First-principles data

Crystal	Space group	Method	Result
V<sub>6</sub>BaO<sub>11</sub>	Cmcm	r2SCAN+U	shear modulus μ 82 GPa; modulus of elasticity 215 GPa
CuGaTeS	I212121	the study of doping limits (r2SCAN, against HSE06's band edges)	p-type pinning energy relative to the VBM -0.28 eV; n-type doping limit below the conduction band minimum 0.58 eV; lower of the n-type and p-type doping limits -0.28 eV